Relaxed structures from a DFT study of N on As's site in Al8SbAs7 (F-43m)

They can include metastable forms and reference structures, such as a clean host or a free molecule. Learned potentials proposed many of the starting structures, and made any amorphous part.

A periodic cell (Al32As27NSb4, charge -2), relaxed in HSE06 with forces of up to 0.38 eV/Å left:
64
Lattice="0 11.485 0 -11.485 0 0 0 0 11.485" pbc="T T T"
Sb -11.482 0.004 0.03
As -8.554 2.898 0.006
As -8.591 8.614 0.006
As -2.902 8.593 0.003
As -5.708 0.109 0.116
As -2.914 2.866 0.074
Sb -5.883 5.551 0.192
Al -1.413 4.308 1.434
Al -7.163 10.062 1.444
Al -9.899 1.5 1.502
Al -10.02 7.179 1.464
Al -4.284 7.165 1.48
Al -1.548 10.001 1.511
Al -4.443 1.702 1.747
Al -7.117 3.791 1.951
As -8.553 5.737 2.844
As -8.527 0.014 2.894
As -2.906 0.061 2.883
N -5.54 2.838 2.904
As -11.441 2.871 2.87
As -2.915 5.667 2.876
As -5.727 8.605 2.874
As -0.023 8.616 2.877
Al -7.073 1.901 3.841
Al -4.443 3.994 4.04
Al -9.9 4.241 4.24
Al -1.53 7.2 4.248
Al -1.409 1.432 4.31
Al -7.176 7.149 4.302
Al -4.266 10.027 4.269
Al -10.004 10.052 4.292
Sb -5.834 0.151 5.589
As -5.707 5.626 5.632
As -8.528 2.848 5.727
As -2.906 2.859 5.681
Sb -11.481 5.713 5.737
As -8.588 8.607 5.743
As -11.452 11.48 5.746
As -2.887 8.611 5.752
Al -4.331 7.122 7.136
Al -10.006 1.449 7.174
Al -4.268 1.473 7.199
Al -1.546 4.232 7.224
Al -7.162 4.298 7.164
Al -9.979 7.229 7.236
Al -7.203 10.039 7.188
Al -1.429 10.05 7.177
As -8.589 0 8.619
As -5.727 2.868 8.623
As -0.023 2.865 8.611
As -8.591 5.734 8.613
As -2.902 5.738 8.633
As -5.741 8.604 8.623
As -0.001 8.609 8.618
As -2.888 11.475 8.616
Al -1.529 1.493 10.027
Al -10.02 4.278 10.048
Al -9.979 9.992 9.997
Al -7.176 1.44 10.079
Al -4.285 4.263 10.063
Al -7.209 7.165 10.062
Al -1.436 7.166 10.06
Al -4.331 10.09 10.105
As -11.452 5.744 11.483

A periodic cell (Al32As27NSb4), relaxed in DD-RSH-CAM with forces of up to 0.11 eV/Å left:
64
Lattice="0 11.485 0 -11.485 0 0 0 0 11.485" pbc="T T T"
Sb -11.474 0.013 0.01
As -11.48 5.735 0.005
As -8.606 8.617 0.01
As -5.734 0.088 0.087
As -8.514 2.89 0.084
As -2.958 2.865 0.088
Sb -5.761 5.67 0.068
Al -1.45 4.306 1.433
Al -10.014 7.136 1.437
Al -7.171 10.073 1.435
Al -9.966 1.504 1.499
Al -4.25 7.223 1.486
Al -1.53 10.039 1.5
Al -4.569 1.687 1.689
Al -6.949 4.007 1.731
As -8.514 5.654 2.849
As -8.513 0.09 2.882
As -2.959 0.09 2.866
N -5.743 2.872 2.867
As -0.005 2.87 2.869
As -2.958 5.651 2.874
As -5.746 8.612 2.868
As 0.001 8.613 2.868
Al -6.949 1.73 4.009
Al -4.568 4.05 4.053
Al -9.966 4.24 4.236
Al -1.531 7.186 4.238
Al -4.25 9.998 4.248
Al -1.45 1.433 4.306
Al -7.174 7.15 4.303
Al -10.014 10.089 4.299
As -8.513 2.856 5.649
As -2.959 2.873 5.649
As -5.734 5.654 5.649
As -11.479 0.008 5.729
Sb -5.752 0.073 5.666
Sb -11.475 5.729 5.726
As -8.605 8.612 5.725
As -2.871 8.607 5.737
Al -10.015 1.439 7.134
Al -4.314 7.131 7.13
Al -4.25 1.49 7.226
Al -1.53 4.239 7.186
Al -7.171 4.305 7.15
Al -9.991 7.234 7.23
Al -7.232 10.021 7.204
Al -1.428 10.054 7.17
As -8.606 0.015 8.612
As -2.871 0.001 8.617
As -11.484 2.871 8.611
As -5.747 2.871 8.612
As -8.606 5.729 8.607
As -2.871 5.742 8.603
As -5.732 8.613 8.61
As -0.002 8.614 8.61
Al -1.53 1.501 10.037
Al -4.249 4.252 10
Al -7.235 7.205 10.018
Al -9.992 9.994 9.99
Al -7.173 1.435 10.074
Al -10.015 4.303 10.088
Al -1.429 7.173 10.052
Al -4.315 10.094 10.092
As -2.871 8.621 11.482

A periodic cell (Al32As27NSb4, charge -1, net moment 1 μB), relaxed in DD-RSH-CAM with forces of up to 0.10 eV/Å left:
64
Lattice="0 11.485 0 -11.485 0 0 0 0 11.485" pbc="T T T"
Sb -0.01 0.005 0.008
As -5.72 0.11 0.094
As -8.536 2.895 0.056
As -2.946 2.866 0.072
Sb -5.809 5.631 0.105
Al -1.446 4.314 1.422
Al -10.012 7.154 1.441
Al -7.167 10.078 1.427
Al -9.963 1.501 1.485
Al -4.264 7.206 1.477
Al -1.547 10.019 1.507
Al -4.531 1.715 1.725
Al -7.014 3.941 1.795
As -8.536 5.68 2.842
As -8.523 0.075 2.874
As -2.945 0.086 2.858
As -11.482 2.876 2.86
N -5.712 2.864 2.87
As -2.945 5.665 2.87
As -5.742 8.616 2.861
As 0 8.618 2.86
Al -6.992 1.777 3.959
Al -4.528 4.013 4.024
Al -9.962 4.251 4.236
Al -1.532 7.203 4.228
Al -4.252 10.013 4.243
Al -1.448 1.438 4.298
Al -7.176 7.151 4.292
Al -10.01 10.082 4.287
Sb -5.78 0.101 5.635
As -5.72 5.643 5.627
As -11.472 0.01 5.726
As -8.523 2.862 5.661
As -2.944 2.879 5.652
Sb -0.01 5.729 5.73
As -8.601 8.614 5.721
As -2.879 8.615 5.735
Al -10.011 1.449 7.139
Al -7.167 4.31 7.143
Al -4.322 7.13 7.121
Al -4.253 1.493 7.209
Al -1.546 4.23 7.202
Al -9.992 7.236 7.221
Al -7.226 10.028 7.193
Al -1.431 10.057 7.165
As -8.601 0.016 8.608
As -2.879 0.001 8.607
As -5.742 2.876 8.606
As 0 2.876 8.604
As -8.602 5.738 8.598
As -2.886 5.747 8.608
As -5.734 8.616 8.606
As -0.002 8.617 8.604
Al -1.532 1.508 10.019
Al -4.264 4.26 10.015
Al -7.225 7.198 10.023
Al -1.434 7.176 10.046
Al -9.992 10.001 9.986
Al -7.176 1.444 10.071
Al -10.012 4.296 10.068
Al -4.322 10.101 10.092
As -11.47 5.743 11.479
As -8.602 8.623 11.483
As -2.887 8.613 11.475

A periodic cell (Al32As27NSb4, charge +2), relaxed in DD-RSH-CAM with forces of up to 0.14 eV/Å left:
64
Lattice="0 11.485 0 -11.485 0 0 0 0 11.485" pbc="T T T"
As -0.019 5.729 0.014
As -2.883 8.599 0.009
As -8.619 8.61 0.059
Sb -11.451 11.465 0.088
As -3.036 2.817 0.174
Sb -5.794 5.565 0.192
Al -7.033 10.055 1.289
Al -9.97 1.68 1.357
Al -1.456 4.269 1.435
Al -9.992 7.068 1.448
Al -4.295 7.234 1.5
Al -1.605 10.059 1.516
Al -4.799 1.458 1.562
Al -7.194 3.768 1.592
As -7.989 0.622 2.385
N -6.46 2.153 2.443
As -8.516 5.565 2.839
As -0.009 8.605 2.811
As -3.049 0.097 2.86
As -11.47 2.891 2.873
As -2.813 5.804 2.855
As -5.748 8.649 2.875
Al -1.465 1.433 4.218
Al -7.164 7.122 4.215
Al -7.015 1.719 4.262
Al -9.996 4.267 4.281
Al -1.461 7.268 4.3
Al -4.241 9.989 4.285
Al -10.366 9.724 4.623
Al -3.913 4.688 4.684
As -0.032 0.049 5.726
As -8.563 2.916 5.748
As -8.553 8.572 5.715
Sb -5.708 0.049 5.752
As -2.824 2.835 5.771
Sb -11.474 5.75 5.792
As -5.758 5.789 5.776
As -2.86 8.63 5.789
Al -10.036 1.438 7.174
Al -7.16 4.324 7.226
Al -4.297 7.201 7.241
Al -7.233 10.003 7.239
Al -1.423 10.076 7.211
Al -4.237 1.506 7.301
Al -1.476 4.254 7.304
Al -9.972 7.256 7.268
As -2.813 0.025 8.645
As -5.729 2.898 8.634
As -8.584 5.79 8.625
As -0.002 8.623 8.631
As -8.653 11.454 8.59
As -0.021 2.835 8.658
As -2.881 5.742 8.662
As -5.761 8.59 8.659
Al -7.203 1.408 9.965
Al -10.093 4.386 9.977
Al -9.997 9.977 10.023
Al -4.242 10.027 9.997
Al -1.537 1.501 10.144
Al -4.248 4.25 10.069
Al -7.21 7.166 10.121
Al -1.427 7.178 10.076
As -8.624 2.943 11.287
As -5.7 11.472 11.317

A periodic cell (Al32As27NSb4, charge -2), relaxed in DD-RSH-CAM with forces of up to 0.22 eV/Å left:
64
Lattice="0 11.485 0 -11.485 0 0 0 0 11.485" pbc="T T T"
Sb -11.483 0.004 0.027
As -8.554 2.895 0.012
As -8.593 8.617 0.003
As -2.9 8.594 0.005
As -5.711 0.112 0.119
As -2.916 2.866 0.076
Sb -5.875 5.551 0.192
Al -1.412 4.308 1.434
Al -7.163 10.06 1.446
Al -9.907 1.497 1.5
Al -10.017 7.177 1.464
Al -4.283 7.165 1.48
Al -1.547 10.006 1.51
Al -4.45 1.707 1.753
Al -7.106 3.793 1.949
As -8.553 5.731 2.847
As -8.526 0.02 2.894
As -2.908 0.065 2.882
N -5.542 2.838 2.904
As -11.442 2.87 2.872
As -2.916 5.665 2.877
As -5.722 8.606 2.876
As -0.024 8.614 2.874
Al -7.062 1.899 3.843
Al -4.45 3.989 4.034
Al -9.907 4.242 4.244
Al -1.53 7.198 4.249
Al -1.408 1.43 4.312
Al -7.176 7.15 4.301
Al -4.264 10.029 4.271
Al -10.005 10.052 4.289
Sb -5.829 0.152 5.59
As -5.711 5.623 5.63
As -8.526 2.848 5.721
As -2.908 2.86 5.677
Sb -11.483 5.715 5.737
As -8.59 8.608 5.743
As -11.449 11.479 5.747
As -2.886 8.61 5.753
Al -4.331 7.119 7.135
Al -10.006 1.453 7.174
Al -4.264 1.471 7.198
Al -1.546 4.232 7.22
Al -7.162 4.296 7.166
Al -9.985 7.229 7.232
Al -7.202 10.04 7.187
Al -1.429 10.05 7.177
As -8.591 0 8.619
As -5.723 2.866 8.62
As -0.024 2.868 8.613
As -8.593 5.738 8.611
As -2.9 5.737 8.632
As -5.741 8.603 8.623
As -0.001 8.609 8.617
As -2.886 11.475 8.617
Al -1.529 1.493 10.029
Al -9.985 9.995 9.997
Al -7.176 1.441 10.077
Al -10.018 4.278 10.051
Al -4.284 4.262 10.062
Al -7.209 7.162 10.064
Al -1.437 7.167 10.06
Al -4.331 10.092 10.108
As -11.453 5.745 11.483
